PBE+D3(BJ) gives a two-dimensional crystal of rhombohedral CdI2 (space group R3m, no. 160) (2 layers) an electron affinity χ of 3.95 eV.
PBE gives a two-dimensional crystal of BiSbSe2Te an electron affinity χ of 4.81 eV.
r2SCAN gives orthorhombic O5Ta2(010) surface (space group Pmmn, no. 59) (19.7 Å film) an electron affinity χ of 4.33 eV. As measured, O5Ta2 (phase not stated) has an electron affinity of 3.3 eV.
PBE predicts that the (11-20) surface of CsBiF6 (space group R-3) (12.4 Å film) has an electron affinity χ of 6.64 eV.